DFT results

We ran hybrid DFT (HSE06) on substitutional Li (Li_C) in carbon (C) [Fd-3m] (charge +1, spin 1, about C3v symmetry, nucleus: C with 4 C at 1.52 to 1.56 Å and 1 Li at 2.06 Å, 1.52 Å from the atom with the most spin, mean of 3 alike) (remark: may be spin-contaminated) and found that its smallest-magnitude principal component of the carbon-13 HFC tensor is -4.44 MHz, its middle principal component of the carbon-13 HFC tensor (ordered by magnitude) is -8.20 MHz, its ¹³C hyperfine principal value A_zz (largest in magnitude) is -8.81 MHz and its core polarisation term of the ¹³C isotropic HFCC is 0.12 MHz.

We ran hybrid DFT (HSE06) on a Sc–Sc defect pair (Sc_Si–Sc_Si) in 4H-carborundum (4H polytype, charge -1, spin 1/2, on the quasi-cubic site of Si and the quasi-cubic site of Si, about C1 symmetry, nucleus: C with 2 Si at 1.81 to 1.82 Å and 2 Sc at 2.09 to 2.12 Å, with the most spin) and found that its smallest-magnitude principal component of the carbon-13 HFC tensor is -13.1 MHz, its middle principal component of the carbon-13 HFC tensor (ordered by magnitude) is -15.1 MHz, its ¹³C hyperfine principal value A_zz (largest in magnitude) is 148 MHz and its core polarisation term of the ¹³C isotropic HFCC is -62.2 MHz.